r2SCAN gives Li3VSSe3 (space group R3m, no. 160) a B0 of 11 GPa.
PBEsol predicts that MoIr3Si5 (space group P3m1) has a B0 of 210 GPa.
SevenNet-0+D3(BJ) (machine-learned potential) predicts that ordered Hf0.5Zr0.5S1.5Se0.5 (space group Pm, no. 6) has a B0 of 42 GPa.
r2SCAN predicts that ScIrFeB2 (space group I-4m2, no. 119) has a B0 of 223 GPa.
r2SCAN gives ZrW2 (space group P63/mmc, no. 194) a B0 of 221 GPa.
SevenNet-0 (machine-learned potential) gives ordered Mg0.8Hg0.2O (space group I4/m, no. 87) a B0 of 150 GPa.
PET-OMat-S (machine-learned potential) gives ordered Y2Si0.5Ge0.5Se (space group Cmmm, no. 65) a B0 of 70 GPa.
SevenNet-l3i5 (machine-learned potential) gives Hf5Mo2 (space group I4/mmm) a B0 of 123 GPa.